formula & symmetry & functional & remark & result \\
\hline
CoAlSn & I4mm & r2SCAN & - & volume per atom 15.4 Å3/atom \\
In3GaAs2Sb2 & Amm2 & AM05 & doubtful: it includes the strain energy of another functional's geometry & E_f -0.14 eV atom⁻¹ \\
Cr2Ru & P-3m1 & r2SCAN & doubtful & volume per atom 13.2 Å3/atom \\
F & I-43m & rev-vdW-DF2 & - & volume per atom 21.1 Å3/atom \\